Simulation summary

When Ca3Y3Si4 [Amm2] is calculated with r²SCAN, the closest Si–Si contact distance is 2.39 Å, the NN Ca–Si separation is 3.03 Å and the NN Y–Si separation is 3.07 Å. When LiVP$_2$O$_7$ [P2$_1$] is calculated with r²SCAN+U, the 3d-projected electron count per V site in the occupied bands is 3.0, the band center ε_3d − E$_{VBM}$ of occupied V states is -2.19 eV, the 3p-projected electron count per P site in the occupied bands is 1.1, the band center ε_3p − E$_{VBM}$ of occupied P states is -6.91 eV, the 2p-projected electron count per O site in the occupied bands is 5.0 and the band center ε_2p − E$_{VBM}$ of occupied O states is -4.55 eV. We ran r²SCAN on YMn2Ga4 [I4/mmm] and found that its Drude plasma frequency is 2.98 eV, its rms band velocity at the Fermi level is 3.98 ×10⁵ m/s, its electrical resistivity times electron MFP is 23.4 ×10⁻¹⁶ Ω m², its ħω_p,min is 2.69 eV, its ω$_p$,max is 3.49 eV and its resistivity × MFP along the best axis is 17.7 ×10⁻¹⁶ Ω m². We ran r²SCAN on ScGe2 [I41/amd] and found that its absorption cross section per unit volume of a small sphere in water from 400 to 700 nm is 15 μm²/μm³ and its absorption cross section per unit volume of a small sphere in water from 700 to 1350 nm is 4.8 μm²/μm³.